{"compound": "SnMo2S6", "space_group": "#156", "system": "neutral sulfur monovacancy (site 4 of 6), supercell size: 36 atoms", "method": "DFT (LDA)", "total magnetic moment per cell [μB]": 0.001, "largest local magnetic moment (spin contribution) [μB]": 0.000}
{"compound": "NbTaAlLaO8", "space_group": "#3", "method": "DFT-HSE06", "remark": "doubtful: two programs disagree under PBEsol", "me* [m_0]": 5.44}
{"compound": "Sn2PbRb2Se4", "space_group": "#12", "method": "DFT-r2SCAN", "reciprocal of the direction-averaged inverse hole effective mass [m_0]": 0.585}
{"compound": "SnTi6Sb2", "space_group": "#189", "method": "DFT-PBEsol", "E_form [eV per atom]": -0.43}
{"compound": "AuCo2S4", "space_group": "#141", "system": "manganese on the gold site, site fraction 1/4", "method": "DFT-r2SCAN", "ΔE_sub [eV]": -2.04}
{"compound": "Ga2CuBa8", "space_group": "#12", "system": "(110)-oriented surface, 10.8 Å slab", "method": "DFT-HSE06", "vacuum work function [eV]": 2.21}
{"compound": "γ-Nb4N3", "system": "selenium on the nitrogen site (site 1 of 2), site fraction 1/15", "method": "DFT-HSE06", "density of states N(E) averaged over approximately EF ± 0.4 eV [states/eV per atom]": 0.312}
{"compound": "HgMnRb2Cl6", "space_group": "#148", "system": "neutral chlorine monovacancy, supercell size: 30 atoms", "method": "DFT-HSE06", "remark": "not the ground state", "theoretical largest energy gap near the Fermi level [eV]": 1.119, "theoretical E_gap (HOMO-LUMO) [eV]": 1.050, "total magnetic moment per cell [μB]": 14, "largest local magnetic moment (spin contribution) [μB]": 4.537}
{"compound": "In2Se5", "space_group": "#12", "method": "rev-vdW-DF2", "E_form [eV per atom]": -0.32}
{"compound": "CrAgP2S6", "space_group": "#13", "system": "atomically thin sheet, 1-layer", "method": "r2SCAN+rVV10", "remark": "not the ground state", "conduction band minimum below the vacuum level [eV]": 4.84}
{"compound": "Al3NP2", "space_group": "#44", "system": "lead on the aluminum site (next to 2 N), site fraction 1/27", "method": "DFT-r2SCAN", "unit-cell edge length a [Å]": 3.648, "b-axis lattice constant [Å]": 10.92, "c [Å]": 5.074, "mean distance between the dopant and its 2 nearest neighbours [Å]": 2.502, "relative change in mean atomic volume [%]": 2.015}
{"compound": "Au6Pd2Cr", "space_group": "#12", "system": "(100)-oriented surface, 11.5 Å slab", "method": "PBEsol+DMFT", "remark": "not the ground state", "maximum long-time d-shell magnetic moment in the paramagnetic phase [μB]": 4.442, "highest instantaneous on-site magnetic moment of the d electrons [μB]": 4.509}
{"compound": "Pt3Au2Cu4", "space_group": "C2/m", "system": "(100) surface, 4.0 Å film", "method": "DFT-PBEsol", "surface energy [J m⁻²]": 1.93}
{"compound": "ordered In0.25Al0.75P0.75Sb0.25", "space_group": "#6", "method": "DFT-HSE06", "E_form [eV per atom]": -0.46}
{"compound": "Al2Sc6O", "space_group": "#225", "system": "(111)-oriented surface, 5.1 Å slab", "method": "DFT-HSE06", "remark": "doubtful: it includes the strain energy of another functional's geometry", "surface energy [J m⁻²]": 1.35}
{"compound": "BiInSb2Se6", "space_group": "Cm", "method": "MACE-MPA-0+D3(BJ) (machine-learned potential)", "softest optical mode frequency at q = 0 (negative if unstable) [cm⁻¹]": 40.54}
{"compound": "WIrO5", "space_group": "#6", "method": "DFT-r2SCAN", "unit-cell edge length a [Å]": 3.921, "b-axis lattice constant [Å]": 3.759, "c [Å]": 6.475}
{"compound": "SnGe3C2", "space_group": "P3m1", "system": "neutral Ge interstitial, 24-atom cell, from the pure elements", "method": "PET-OMAD-S (machine-learned potential)", "energy of formation [eV]": 3.66}
{"compound": "Pd6MnHf", "space_group": "#194", "system": "chromium on the manganese site, with 25% chromium", "method": "MGGAC", "remark": "doubtful: the run may have ended in a false, metastable or unconverged electronic or spin state", "density of states N(E) averaged over approximately EF ± 0.4 eV [states/eV per atom]": 0.605, "spin polarization near EF [%]": 5.34, "total magnetic moment per cell [μB]": 12.46, "largest local magnetic moment (spin contribution) [μB]": 4.196}
{"compound": "Cu3Ge", "space_group": "I4/mmm", "system": "(100) surface, 7.3 Å film", "method": "r2SCAN+SOC", "vacuum work function [eV]": 4.56, "lab value": "Cu3Ge (Pmmn): work function = 4.47 eV (epitaxial film on sapphire, average value, Kelvin probe force microscopy)"}
{"compound": "FeMoTi6", "space_group": "#139", "method": "MS0", "density of states N(E) averaged over approximately EF ± 0.4 eV [states/eV per atom]": 1.230}
{"compound": "TaZr3Y3N8", "space_group": "#166", "method": "HISS", "density of states N(E) averaged over approximately EF ± 0.4 eV [states/eV per atom]": 0.156}
{"compound": "BiCaBa2O6", "space_group": "#148", "system": "(11-20)-oriented surface, 6.1 Å slab", "method": "DFT-PBEsol", "density of states N(E) averaged over approximately EF ± 0.2 eV [states/eV per atom]": 1.129}
{"compound": "Ba2MnO3", "space_group": "C2/c", "system": "Sr substituting for Ba (site 2 of 2), 1 in 8", "method": "HISS", "remark": "not the ground state", "theoretical largest energy gap near the Fermi level [eV]": 3.494, "theoretical E_gap (HOMO-LUMO) [eV]": 3.494, "total magnetic moment per cell [μB]": 20, "largest local magnetic moment (spin contribution) [μB]": 4.187}